Computed values

(110) Li₂NaSb surface (Fm3̄m), d_slab = 12.0 Å / HISS+SOC / IP 4.00 eV
Ni2AlSi2Ge (P21) / r2SCAN / average volume per atom 13.4 A^3/atom